First-principles data

(100)-oriented Pt4Cu3 surface (I4/mmm), 5.4 Å slab by HSE06 hybrid DFT -> mean density of states in a window of roughly ±0.2 eV centred on EF 0.532 states/eV per atom
(10-11)-oriented Pd2Te3 surface (R-3c), 8.6 Å slab by HISS -> mean density of states in a window of roughly ±0.2 eV centred on EF 0.373 states/eV per atom
AgCuNiSn (R-3m) by r2SCAN meta-GGA -> mean density of states in a window of roughly ±0.2 eV centred on EF 0.406 states/eV per atom
MoPAs (Cmc21), (010) surface, 5.7 Å film by r2SCAN meta-GGA -> mean density of states in a window of roughly ±0.2 eV centred on EF 0.629 states/eV per atom
SrMg5In2 (Immm) by HSE06 hybrid DFT -> mean density of states in a window of roughly ±0.2 eV centred on EF 0.339 states/eV per atom
(110)-oriented ScHfAu4 surface (P4/mmm), 9.9 Å slab by r2SCAN meta-GGA (remark: doubtful: the k-mesh, or the interpolation on it, may be too coarse) -> mean density of states in a window of roughly ±0.2 eV centred on EF 0.542 states/eV per atom
CePtSi (I41md) by DFT (PBEsol) -> mean density of states in a window of roughly ±0.2 eV centred on EF 1.692 states/eV per atom
(110)-oriented ordered PdIn0.5Al0.5 surface (P4/mmm), 8.6 Å slab by HSE06 hybrid DFT -> mean density of states in a window of roughly ±0.2 eV centred on EF 0.290 states/eV per atom